Calculated properties

Within r2SCAN with spin–orbit coupling, CuInSeS [I2$_{1}$2$_{1}$2$_{1}$, no. 24] (remark: The undoped crystal's own electrons and holes change the coefficient by 10 μV/K or more up to 10¹⁸ per cm³ at 300 K, up to 10¹⁹ at 600 K and up to 10²⁰ at 900 K, and the second set's often at heavier doping and lower temperature too. Those values, of which some even have their sign reversed, hang on the gap, and on giving electrons and holes the same relaxation time. r2SCAN usually makes a gap too narrow. HSE06 gives these bands a gap of 0.97 eV) is found to have a undoped Seebeck coefficient with scattering by density of states (300 K) of -259 μV/K, a undoped Seebeck coefficient with scattering by density of states (600 K) of -114 μV/K and a undoped Seebeck coefficient with scattering by density of states (900 K) of -76 μV/K. Within r2SCAN with spin–orbit coupling, conduction-band electrons in TlErSe$_{2}$ [R$\bar{3}$m, no. 166] is found to have a Seebeck coefficient at 600 K (doping 1e+18 per cm³) of -706 μV/K, a Seebeck coefficient at 600 K (doping 1e+19 per cm³) of -508 μV/K, a Seebeck coefficient at 600 K (doping 1e+20 per cm³) of -311 μV/K and a Seebeck coefficient at 600 K (doping 1e+21 per cm³) of -137 μV/K. Within r2SCAN with spin–orbit coupling, conduction-band electrons in Ca$_{2}$Al$_{2}$O$_{5}$ [Fmmm, no. 69] is found to have a Seebeck coefficient at 300 K (doping 1e+18 per cm³) of -399 μV/K, a Seebeck coefficient at 300 K (doping 1e+19 per cm³) of -209 μV/K and a Seebeck coefficient at 300 K (doping 1e+20 per cm³) of -67 μV/K. Within PBEsol with spin–orbit coupling, SrNiSn$_{3}$ [I4mm, no. 107] is found to have a phonon energy below which half of the resistivity at 77 K lies of 10 meV. Within r2SCAN, CsCa(CO$_{3}$)F [P$\bar{6}$2m, no. 189] (remark: signs depend on the cell's orientation) is found to have a piezoelectric stress coefficient (e11) of 0.01 C/m². Within r2SCAN, LuBiO$_{4}$ [C2/c, no. 15] is found to have a nearest neighbours (Bi–O) of 2.03 Å and a nearest neighbours (Lu–O) of 2.23 Å. Within r2SCAN, Y$_{2}$MoO$_{6}$ [P4$_{2}$/mnm, no. 136] (remark: without LO-TO splitting) is found to have a highest zone-center phonon of 810 cm⁻¹. Aurivillius-phase Bi$_{2}$W$_{2}$O$_{9}$ [Pbcn, no. 60] (at 600 K) was studied in r2SCAN, where its lattice thermal conductivity equals 1.5 W/(m K), its isotopically pure lattice thermal conductivity equals 1.5 W/(m K), its lattice thermal conductivity in 100 nm grains equals 1.5 W/(m K), its lattice thermal diffusivity equals 0.53 mm²/s, its isochoric heat capacity equals 2.81 MJ/(m³ K) and its heat capacity weighted anharmonic linewidth percent of frequency equals 7.5. Within r2SCAN, ZrNi$_{4}$Sn [F$\bar{4}$3m, no. 216] is found to have a vibrational free energy (50 K) of 31 meV/atom, a vibrational free energy (100 K) of 27 meV/atom, a vibrational free energy (200 K) of 8 meV/atom, a vibrational free energy (298 K) of -23 meV/atom, a vibrational free energy (600 K) of -158 meV/atom and a vibrational free energy (1000 K) of -396 meV/atom. Ba$_{3}$SrMo$_{4}$O$_{16}$ [P1, no. 1] was studied in r2SCAN (remark: signs depend on the cell's orientation), where its electrons' part of the Pockels coefficient (r33) equals 0.07 pm/V, its electrons' part of the Pockels coefficient (r61) equals -0.06 pm/V, its electrons' part of the Pockels coefficient (r12) equals -0.06 pm/V, its electrons' part of the Pockels coefficient (r23) equals -0.03 pm/V, its electrons' part of the Pockels coefficient (r42) equals -0.03 pm/V and its electrons' part of the Pockels coefficient (r22) equals 0.03 pm/V. Ba$_{2}$SrI$_{6}$ [P$\bar{6}$2m, no. 189] was studied in r2SCAN+rVV10, where its vibrational free energy (50 K) equals 11 meV/atom, its vibrational free energy (100 K) equals 1 meV/atom, its vibrational free energy (200 K) equals -36 meV/atom, its vibrational free energy (298 K) equals -86 meV/atom, its vibrational free energy (600 K) equals -281 meV/atom and its vibrational free energy (1000 K) equals -601 meV/atom. HoTaO4 [P2/c] was studied in r2SCAN, where its static dielectric constant equals 15.8.